## orthorhombic cesium cerium oxide Cs₂CeO₃ in Cmc2₁
HSE06, with a core hole and no reference results
mean O 1s BE (HSE06 with a core hole): 525.78 eV

## tetragonal SrSnO₃ in I4/mcm
HSE06, with a core hole and no reference results
mean O 1s BE (HSE06 with a core hole): 526.41 eV

## monoclinic copper niobium oxide CuNbO₃ in C2/m
HSE06, with a core hole and no reference results
mean O 1s BE (HSE06 with a core hole): 528.49 eV